First-principles data

formula, space group, system, lab value, method, remark, result
FeGa2S5, Pmn21, -, -, "PET-MAD, harmonic, on a structure that the potential relaxed and DFT didn't", -, "frequency of the softest zone-centre optic mode with a machine-learning interatomic potential (negative when imaginary) 6 1/cm; highest Γ-point phonon frequency without LO-TO splitting (machine-learning potential) 458 1/cm; lowest cell-doubling zone-boundary phonon frequency (MLIP, imaginary modes shown as negative) 3 1/cm; frequency of the most unstable phonon mode with a machine-learned interatomic potential (negative, or 0 if all modes are stable) 0 1/cm; phonon ω_max (MLIP) 458 1/cm; average vibrational frequency calculated with a machine-learned force field 256 1/cm"
CaMn2Co5, R3m, -, -, r2SCAN, the magnetic order is undecided, net spin moment 0.0 μ_B/atom
VPd5, I41/amd, -, -, r2SCAN, -, bulk modulus 184 GPa
Co3Pd12ScTi4, R3m, -, -, PBEsol, -, bulk modulus 199 GPa
SSn2Te2, R-3m, -, -, rev-vdW-DF2, -, calculated density 6.09 g cm⁻³; N(E_F) 0.404 per eV per atom
Ba2Ni2O5, R-3m, -, -, r²SCAN+U, -, shear modulus 36 GPa; modulus of elasticity in tension 96 GPa
Co15CrSc8, R-3m, "double counting: fixed, bands: pbesol, kelvin: 600", -, PBEsol+DMFT at 600 K with a fixed double counting, -, "proportion of states on the magnetic ions at the poorer edge of the DMFT band gap, defined as 0 if the gap is absent or set by a broad band 0.00 %"
NiRhSe4, P21/c, "double counting: fixed, bands: r2scan, kelvin: 600", -, r²SCAN+DMFT at 600 K with a fixed double counting, -, "proportion of states on the magnetic ions at the poorer edge of the DMFT band gap, defined as 0 if the gap is absent or set by a broad band 0.00 %"
arsenic pentoxide (As2O5), Pnna, -, -, r2SCAN, -, net spin moment 0.0 μ_B/atom
Fe4GeO8(10-12), P63mc, -, -, r2SCAN, may be polar, surface formation energy 1.0 J/m²
La5Ni2As, P21/m, no spin, -, r2SCAN, -, cell volume per atom 27 A^3/atom
FeSi3P5, P1, -, -, r²SCAN+rVV10, -, formation energy from the elements -0.2 eV atom⁻¹
Ga3N4Y, Cmc21, -, -, r2SCAN, -, formation energy from the elements -0.9 eV atom⁻¹
Fe6CoPt, P4/mmm, -, -, r2SCAN, -, formation energy from the elements -0.2 eV atom⁻¹
La2NiO5, P21/m, -, -, r²SCAN+U, -, cell volume per atom 15 A^3/atom
BiILa4O4(100), Cmmm, -, -, r2SCAN, -, surface formation energy 0.8 J/m²
Ca2CdMg3NiS7, Pc, -, -, r2SCAN, -, calculated band-gap energy 0.8 eV
Ge2Hf9O32Zr5, P1, -, -, HSE06, -, calculated band-gap energy 5.3 eV
Ca2Fe6GeRu2Si7Sr2, P4mm, -, -, r2SCAN, -, calculated density 5.11 g cm⁻³; E_coh per atom 4.63 eV atom⁻¹; N(E_F) 0.383 per eV per atom
InTiN2, Pna21, -, -, r2SCAN, -, cell volume per atom 14 A^3/atom
TlFeTe2, C2/c, -, TlFeTe2 (phase not stated): band gap 0.42 eV (electrical conductivity vs temperature), HSE06, -, calculated band-gap energy 1.2 eV
Bi3SbSe2Te4, R-3m, -, -, r²SCAN+rVV10, -, shear modulus 19 GPa; modulus of elasticity in tension 47 GPa
S5Zn3Zr, Pmma, -, -, r²SCAN+rVV10, -, cell volume per atom 20 A^3/atom
Li7Nb2O8, P-1, -, -, r2SCAN, -, net spin moment 0.0 μ_B/atom
W3CrFe6Ge2, P3m1, -, -, r2SCAN, -, cell volume per atom 13 A^3/atom
CuMgNiO4, P-1, -, -, r²SCAN+U, -, formation energy from the elements -1.4 eV atom⁻¹
As5Cr3HfSc, R3m, -, -, r2SCAN, -, bulk modulus 104 GPa
N11PbTi11, P4/nmm, -, -, r2SCAN, -, net spin moment 0.0 μ_B/atom
GaN2Ti3, P63/mmc, -, -, r2SCAN, -, net spin moment 0.0 μ_B/atom
Y2TiN2, P-3m1, -, -, r2SCAN, -, net spin moment 0.0 μ_B/atom
CuNiSi2, Pmc21, no spin, -, r2SCAN, -, calculated density 5.78 g cm⁻³; E_coh per atom 4.61 eV atom⁻¹; N(E_F) 0.348 per eV per atom
Rh5As4P, P4/mmm, -, -, r²SCAN+rVV10, -, cell volume per atom 16 A^3/atom